Computed values

Q: What does HISS give for near-interfacial V_O defect with one F atom added, a-Al2O3 on a-SiO2 (at a depth of 5.2 Å in amorphous Al2O3 from interface 1) (remark: one site in one model; the glass itself may hold the carrier; includes a wider rearrangement of the stack; the same calculation in HSE06 missed its lab check)?
A: The transition level above valence band of amorphous Al2O3 (+1/-1) is 5.95 eV.